The Sc–C complex (Sc_Si–C_i) in 4H-carborundum (4H polytype, charge +1, on the Si site with 4 C at 1.88 to 1.89 Å and the C site with 4 Si at 1.89 Å, atom: C with 1 C at 1.26 Å, 1 Si at 1.82 Å and 1 Sc at 2.23 Å, part of the defect) was studied in r2SCAN ΔSCF (remark: such values missed their lab check), where its C 1s core-level shift with respect to the site-averaged pristine bulk value equals 1.53 eV, its initial-state component of the C 1s XPS chemical shift, referenced to the mean of all carbon sites in the defect-free crystal equals 2.16 eV and its final-state contribution to the C 1s core-level shift relative to the average over C sites in the perfect crystal equals -0.63 eV.
Within HSE06 ΔSCF on r2SCAN+rVV10 geometries, a C atom (in a molecule with no bond to the surface; bonded to 3 H and C; one of 2 alike) of intact adsorbed Ru(EtCp)2 on (0001)-oriented β-Si3N4 with surface concentrations of 6.0 × 10¹⁴ NH2/cm² and 6.0 × 10¹⁴ NH/cm² (adsorption density 0.67 nm⁻²) (remark: not checked against measurements) is found to have a core-level C 1s binding-energy shift (relative to C bonded to 3 H and C in gaseous Ru(EtCp)2) of -1.16 eV.
Within HSE06 ΔSCF on r2SCAN+rVV10 geometries, a C atom (bonded to 3 H and N; one of 6 alike) of intact adsorbed ZrCp(NMe2)3 on bare MgO(100) (coverage 0.71 per nm²) (remark: not checked against measurements; a bond of the surface opens) is found to have a XPS chemical shift of C 1s relative to carbon bonded to 3 H and N in gaseous cyclopentadienyl tris(dimethylamino)zirconium of -0.78 eV.
A C atom (in C5H4; bonded to H and 2 C, and to Cu of the surface; one of 4 alike) of the adsorbed product of the step C5H5* → C5H4* + H* (earlier: Cp is adsorbed alone) on clean Cu(111) surface (adsorption density 1.14 nm⁻²) was studied in r2SCAN ΔSCF on r2SCAN+rVV10 geometries (remark: not checked against measurements; the product may have lower forms), where its core-level C 1s binding-energy shift (relative to C bonded to H and 2 C in gaseous CpH, C-C 1.35 to 1.46 Å, after adding the adsorbate-free surface's work function) equals -1.89 eV, its initial-state part of the C 1s shift (relative to C bonded to H and 2 C in gaseous CpH, C-C 1.35 to 1.46 Å, after adding the adsorbate-free surface's work function) equals 1.25 eV and its final-state (screening) part of the C 1s shift (relative to C bonded to H and 2 C in gaseous CpH, C-C 1.35 to 1.46 Å, after adding the adsorbate-free surface's work function) equals -3.14 eV.
Within PBEsol ΔSCF on r2SCAN+rVV10 geometries, a C atom (bonded to 2 F and C, and to Hf of the surface) of intact adsorbed hexafluorobutadiene on bare monoclinic HfO2(-111) (coverage 0.76 per nm²) (remark: not checked against measurements; at best metastable, as a reacted form is lower) is found to have a C 1s binding energy shift relative to C bonded to 2 F and C in gas-phase C4F6 of -2.77 eV.
A C atom (in a molecule with no bond to the surface; bonded to 2 H and 2 C; one of 2 alike) of intact adsorbed Ru(EtCp)2 on Ru(0001) with one fcc-bound H atom per top-layer Ru atom (adsorption density 0.99 nm⁻²) was studied in PBEsol ΔSCF on r2SCAN+rVV10 geometries (remark: not checked against measurements), where its core-level C 1s binding-energy shift (relative to C bonded to 2 H and 2 C in gaseous Ru(EtCp)2, after adding the adsorbate-free surface's work function) equals -0.99 eV.
Within r2SCAN ΔSCF on r2SCAN+rVV10 geometries, a C atom (bonded to 3 H and N; one of 8 alike) of intact adsorbed Sn(NMe2)4 on hydroxyl-covered monoclinic ZrO2(-111) with a bridging OH density of 4.5 × 10¹⁴ cm⁻² (adsorption density 0.75 nm⁻²) (remark: not checked against measurements; a bond of the surface opens) is found to have a C 1s XPS peak shift in binding energy, referenced to the C site bonded to 3 H and N in the gas-phase TDMASn precursor of -1.20 eV, an initial-state component of the C 1s chemical shift with respect to C with one N and 3 H neighbours in tetrakis(dimethylamido)tin(IV) vapour of 0.10 eV and a final-state component of the C 1s XPS shift relative to C with 3 H and N neighbors in gaseous tetrakis(dimethylamido)tin of -1.30 eV.
A C atom (in a molecule with no bond to the surface; bonded to H, C and N; 0.5 Å above the adsorbate-free surface's top heavy atom) of intact adsorbed imidazole on α-cristobalite SiO2(101) slab terminated by 2.4 Me3SiO and 2.4 OH groups per nm² of surface (adsorption density 0.61 nm⁻²) was studied in PBEsol ΔSCF on r2SCAN+rVV10 geometries (remark: not checked against measurements; one of several forms of this termination), where its core-level C 1s binding-energy shift (relative to C bonded to H, C and N in gaseous imidazole, 1.37 and 1.37 Å from its heavy neighbours) equals -0.58 eV.
Within r2SCAN ΔSCF on r2SCAN+rVV10 geometries, a C atom (bonded to 2 H and 2 C) of intact adsorbed butanal on clean W(110) surface (adsorption density 0.88 nm⁻²) (remark: not checked against measurements) is found to have a core-level C 1s binding-energy shift (relative to C bonded to 2 H and 2 C in gaseous butanal, 1.52 and 1.52 Å from its heavy neighbours, after adding the adsorbate-free surface's work function) of -0.95 eV, an initial-state part of the C 1s shift (relative to C bonded to 2 H and 2 C in gaseous butanal, 1.52 and 1.52 Å from its heavy neighbours, after adding the adsorbate-free surface's work function) of 1.15 eV and a final-state (screening) part of the C 1s shift (relative to C bonded to 2 H and 2 C in gaseous butanal, 1.52 and 1.52 Å from its heavy neighbours, after adding the adsorbate-free surface's work function) of -2.10 eV.
Within PBEsol ΔSCF on r2SCAN+rVV10 geometries, a C atom (bonded to H and 2 C; C-C 1.39 Å) of intact adsorbed aniline on AlN(0001) with a 3:4 ratio of adsorbed F to top-layer Al (adsorption density 1.00 nm⁻²) (remark: not checked against measurements; the slab has an unscreened polarization field; a bond of the surface opens) is found to have a core-level C 1s binding-energy shift (relative to C bonded to H and 2 C in gaseous aniline, 1.39 and 1.39 Å from its heavy neighbours) of 1.08 eV.
A C atom (in C6H18AlN3; bonded to 3 H and N; C-N 1.46 Å; one of 4 alike) of reacted Al(NMe2)3 (inserted into a surface Ge-Si bond) on Si0.5Ge0.5(100)-(2×1) slab whose dimer atoms each carry one H (adsorption density 0.82 nm⁻²) was studied in PBEsol ΔSCF on r2SCAN+rVV10 geometries (remark: not checked against measurements; one random arrangement of the alloy; other products may be lower), where its C 1s core-electron binding energy shift (ΔCEBE) from C bonded to 3 H and N in an isolated Al(NMe2)3 molecule equals -1.31 eV.
Within r2SCAN ΔSCF on r2SCAN+rVV10 geometries, a C atom (bonded to H, 2 C and Ru; one of 4 alike) of intact adsorbed (benzene)(1,3-cyclohexadiene)ruthenium on clean (110) surface of RuAl (adsorption density 1.00 nm⁻²) (remark: not checked against measurements; partly dissociated, with a bond stretched by over 18%; at best metastable, as a reacted form is lower) is found to have a core-level C 1s binding-energy shift (relative to C bonded to H, 2 C and Ru in gaseous Ru(C6H6)(chd), a weighted mean over 8 such atoms, after adding the adsorbate-free surface's work function) of -1.05 eV, an initial-state part of the C 1s shift (relative to C bonded to H, 2 C and Ru in gaseous Ru(C6H6)(chd), a weighted mean over 8 such atoms, after adding the adsorbate-free surface's work function) of 1.16 eV and a final-state (screening) part of the C 1s shift (relative to C bonded to H, 2 C and Ru in gaseous Ru(C6H6)(chd), a weighted mean over 8 such atoms, after adding the adsorbate-free surface's work function) of -2.21 eV.
Within r2SCAN ΔSCF on r2SCAN+rVV10 geometries, a C atom (in CH3Al; bonded to 3 H and Al) of the adsorbed product of the step AlMe2* → AlMe* + Me* (earlier: AlMe3 monomer dissociates at its bond to Me) on clean Ta(110) surface (adsorption density 0.81 nm⁻²) (remark: not checked against measurements; the product may have lower forms; a charge-transfer final state, so the main line may lie higher) is found to have a ΔBE(C 1s) vs. C bonded to 3 H and Al in AlMe3(g) (adsorbate-free surface work function added) of -1.14 eV and a final-state (screening) part of the C 1s shift (relative to C bonded to 3 H and Al in gaseous AlMe3, after adding the adsorbate-free surface's work function) of -2.10 eV.
Within HSE06 ΔSCF on r2SCAN geometries, C on O's site next to Hf on Al's site in α-Al2O3 (space group R-3c) (charge -1, atom: C with 3 Al at 1.85 to 1.94 Å and 1 Hf at 1.97 Å, part of the defect) (remark: such values missed their lab check) is found to have a C 1s BE shift referenced to the carbon-on-aluminum defect with charge +1 of -13.33 eV.
A C atom (bonded to 4 Si at 1.86 to 1.91 Å; 3.1 Å from the defect's centre; 3.8 Å into the 4H-SiC from the interface at the Si face (0001) of 4H-SiC) at a C vacancy (charge +2; 6.4 Å into the 4H-SiC from the interface at the Si face (0001) of 4H-SiC) in a stack of SiO2/4H-SiC structure with polar interfaces was studied in r2SCAN ΔSCF on HSE06 geometries (remark: atoms' shifts narrowly missed their lab check; one small model of the interface), where its C 1s core-level shift relative to the same atom in the defect-free structure equals 0.90 eV.
A C atom (bonded to 3 H and C) of intact adsorbed acetic acid on bare Si(111), with adatoms and rest atoms (2×2) (coverage 0.65 per nm²) was studied in HSE06 ΔSCF on r2SCAN+rVV10 geometries (remark: not checked against measurements; the real surface's full reconstruction is left out; at best metastable, as a reacted form is lower; a bond of the surface opens), where its C 1s binding energy shift relative to C bonded to 3 H and C in gas-phase AcOH equals -1.96 eV.
Within r2SCAN ΔSCF on r2SCAN+rVV10 geometries, a C atom (bonded to 3 H and Si; one of 6 alike) of intact adsorbed SiMe3(NHSiMe3) on bare Ge(100) in the p(2×2) buckled-dimer reconstruction (adsorption density 0.78 nm⁻²) (remark: not checked against measurements) is found to have a core-level C 1s binding-energy shift (relative to C bonded to 3 H and Si in gaseous SiMe3(NHSiMe3)) of -0.13 eV, an initial-state part of the C 1s shift (relative to C bonded to 3 H and Si in gaseous SiMe3(NHSiMe3)) of 1.30 eV and a final-state (screening) part of the C 1s shift (relative to C bonded to 3 H and Si in gaseous SiMe3(NHSiMe3)) of -1.43 eV.
Within r2SCAN ΔSCF on r2SCAN+rVV10 geometries, a C atom (bonded to 3 H and N; one of 8 alike) of intact adsorbed Zr(NMe2)4 on Si-terminated bare CoSi2(111) surface (outermost trilayer Si-Co-Si) (adsorption density 0.91 nm⁻²) (remark: not checked against measurements) is found to have a core-level C 1s binding-energy shift (relative to C bonded to 3 H and N in gaseous Zr(NMe2)4, a mean over 8 such atoms, after adding the adsorbate-free surface's work function) of -0.18 eV, an initial-state part of the C 1s shift (relative to C bonded to 3 H and N in gaseous Zr(NMe2)4, a mean over 8 such atoms, after adding the adsorbate-free surface's work function) of 1.89 eV and a final-state (screening) part of the C 1s shift (relative to C bonded to 3 H and N in gaseous Zr(NMe2)4, a mean over 8 such atoms, after adding the adsorbate-free surface's work function) of -2.07 eV.
A C atom (bonded to 5 Ti at 2.01 to 2.13 Å; 2.1 Å from the defect's centre; 2.0 Å into the electrode from the electrode's outer plane) at a Ti vacancy (in the electrode's outer plane) in a stack of monoclinic HfO2(001) film with Ti3AlC(001) top and bottom electrodes was studied in r2SCAN ΔSCF (remark: atoms' shifts narrowly missed their lab check; one small model of the interface; atoms move off their sites; the stack's own moments are left out), where its C 1s core-level shift relative to the same atom in the defect-free structure equals -0.29 eV.
A C atom (bonded to 3 H and O) of intact adsorbed MeOH on fluorinated anatase TiO2(101), with 5.2 terminal F and 5.2 bridging F per nm² (coverage 0.86 per nm²) was studied in PBEsol ΔSCF on r2SCAN+rVV10 geometries (remark: not checked against measurements), where its C 1s binding energy shift relative to C bonded to 3 H and O in gas-phase methanol equals 0.30 eV.
Within HSE06 ΔSCF on r2SCAN+rVV10 geometries, a C atom (bonded to 3 H and N; one of 2 alike) of intact adsorbed SiMe3(NMe2) on bare zinc-blende ZnS(110) (adsorption density 0.82 nm⁻²) (remark: not checked against measurements) is found to have a XPS chemical shift of C 1s with respect to C bonded to 3 H and one N in gaseous (dimethylamino)trimethylsilane of -0.22 eV.
Within HSE06 ΔSCF on r2SCAN+rVV10 geometries, a C atom (in C5H7O2; bonded to O and 2 C; one of 2 alike) of reacted acetylacetone (enol) (split into C5H7O2 (on Zn) and H (on O)) on hydroxylated wurtzite ZnO(0001), with 5.6 bridging OH per nm² (coverage 0.92 per nm²) (remark: not checked against measurements; the slab has an unscreened polarization field; other products may be lower; less sure, as electrons probably drifted into a level that the hole pulls down) is found to have a C 1s binding energy shift referenced to the C bonded to O and 2 C in gas-phase Hacac, C-O bond length 1.25 Å, C-C bond lengths 1.43 to 1.50 Å of -2.33 eV.
C on As's site next to interstitial H in zinc-blende AlAs (space group F-43m) (charge -2, atom: C with 4 Al at 1.97 to 2.02 Å, part of the defect) was studied in r2SCAN ΔSCF (remark: such values missed their lab check; one k-point can split like atoms by about 0.3 eV), where its C 1s BE shift referenced to the carbon-on-arsenic defect with charge -1 equals -0.77 eV, its initial-state term of ΔEB(C 1s) (reference: C on the As site, defect charge -1) equals -0.77 eV and its final-state component of the C 1s CLS (vs. C_As with q = -1) equals 0.00 eV.
A C atom (in C3NiO3; bonded to O and Ni, and to Pt of the surface; one of 2 alike) of the adsorbed product of the step Ni(CO)4 → Ni(CO)3* + CO* on clean Pt(111) surface (adsorption density 0.94 nm⁻²) was studied in PBEsol ΔSCF on r2SCAN+rVV10 geometries (remark: not checked against measurements; the program warned about the relaxation's electronic state; the product may have lower forms), where its C 1s CLS with the bare substrate's work function added, vs. gaseous Ni(CO)4 (C site bonded to O and Ni) equals -2.16 eV.
Within PBEsol ΔSCF on r2SCAN+rVV10 geometries, a C atom (in C2H5S; bonded to 3 H and C) of reacted EtSH (split into C2H5S (on Y) and H (on O)) on clean bixbyite Y2O3(111) surface (adsorption density 0.52 nm⁻²) (remark: not checked against measurements; other products may be lower) is found to have a C 1s ΔBE vs. C bonded to 3 H and C in EtSH gas of -1.16 eV.